OsReMo3Ta3 (space group Ia-3, No. 206)
functional: r²SCAN
total magnetic moment per atom: 0.00 Bohr magnetons per atom

FeK4Te3 (space group P1, No. 1)
functional: HSE
remark: the magnetic order is undecided
total magnetic moment per atom: 0.25 Bohr magnetons per atom

V5O8 (space group Cc, No. 9)
functional: r2SCAN+U
total magnetic moment per atom: 0.69 Bohr magnetons per atom

MoFe3O6 (space group P-1, No. 2)
functional: r2SCAN+U
total magnetic moment per atom: 0.00 Bohr magnetons per atom

Nb3Li2O3 (space group R-3m, No. 166)
functional: r²SCAN
total magnetic moment per atom: 0.00 Bohr magnetons per atom

Ga2Sr2Te5 (space group R-3m, No. 166)
functional: r²SCAN
total magnetic moment per atom: 0.00 Bohr magnetons per atom

InScSr3Sb4 (space group C2/m, No. 12)
functional: r²SCAN
total magnetic moment per atom: 0.00 Bohr magnetons per atom

Mn2AlSn3Si3 (space group Cmcm)
functional: r²SCAN
total magnetic moment per atom: 0.00 Bohr magnetons per atom

In3La2N5 (space group P21, No. 4)
functional: r²SCAN
total magnetic moment per atom: 0.00 Bohr magnetons per atom

Ge2Te (space group Cmcm)
functional: r²SCAN
total magnetic moment per atom: 0.00 Bohr magnetons per atom

CoNiLi2O4 (space group C2/c, No. 15)
functional: r2SCAN+U
total magnetic moment per atom: 0.00 Bohr magnetons per atom

WBaC2 (space group Pnma, No. 62)
functional: r2SCAN+rVV10
total magnetic moment per atom: 0.00 Bohr magnetons per atom

Sr3O6S (space group P21/m, No. 11)
functional: r²SCAN
total magnetic moment per atom: 0.00 Bohr magnetons per atom

MoCu3O6 (space group Ia-3, No. 206)
functional: r²SCAN
total magnetic moment per atom: 0.00 Bohr magnetons per atom

Al2BeGe2As4 (space group P-421m, No. 113)
functional: r2SCAN+rVV10
total magnetic moment per atom: 0.00 Bohr magnetons per atom

Mg2SiO4 (space group Pbam, No. 55)
functional: r²SCAN
total magnetic moment per atom: 0.00 Bohr magnetons per atom

B6C2F12 (space group R-3)
functional: HSE06+D3
total magnetic moment per atom: 0.00 Bohr magnetons per atom

Lu2MgWO4N2 (space group P21)
functional: r2SCANh
total magnetic moment per atom: 0.00 Bohr magnetons per atom

MnHf8B18 (space group R-3m, No. 166)
functional: r²SCAN
total magnetic moment per atom: 0.14 Bohr magnetons per atom

GaBiO3 (space group R-3, No. 148)
functional: r²SCAN
total magnetic moment per atom: 0.00 Bohr magnetons per atom

Rh8Ba3O16 (space group P-4m2, No. 115)
functional: r²SCAN
total magnetic moment per atom: 0.00 Bohr magnetons per atom

GaSc2B2 (space group Pmmm, No. 47)
functional: r²SCAN
remark: the magnetic order is undecided
total magnetic moment per atom: 0.00 Bohr magnetons per atom

Mo2Re2H3 (space group Pbam)
functional: GGA-PBEsol
total magnetic moment per atom: 0.00 Bohr magnetons per atom

NbSnSrN3 (space group Pbcn, No. 60)
functional: r²SCAN
total magnetic moment per atom: 0.00 Bohr magnetons per atom

Co4LiSi8 (space group Pm-3m, No. 221)
functional: r²SCAN
total magnetic moment per atom: 0.00 Bohr magnetons per atom

Cs2PtHg (space group P-3m1)
functional: r²SCAN
total magnetic moment per atom: 0.00 Bohr magnetons per atom

VRuAl2O6 (space group P-1, No. 2)
functional: r2SCAN+U
remark: the magnetic order is undecided
total magnetic moment per atom: 0.00 Bohr magnetons per atom

CoHfSnO6 (space group P-1)
functional: r2SCAN+U+rVV10
total magnetic moment per atom: 0.00 Bohr magnetons per atom

Ga2Ni4CoLi (space group R-3m, No. 166)
functional: GGA-PBEsol
remark: the magnetic order is undecided
total magnetic moment per atom: 0.00 Bohr magnetons per atom

KVTe2 (space group Cmcm)
functional: r²SCAN
remark: the magnetic order is undecided
total magnetic moment per atom: 0.52 Bohr magnetons per atom

TaNb7Mn16Sn8 (space group Pmm2)
functional: r²SCAN
total magnetic moment per atom: 1.46 Bohr magnetons per atom

AlMn3MoAs4 (space group Cmc21, No. 36)
functional: r2SCAN+rVV10
remark: the magnetic order is undecided
total magnetic moment per atom: 0.00 Bohr magnetons per atom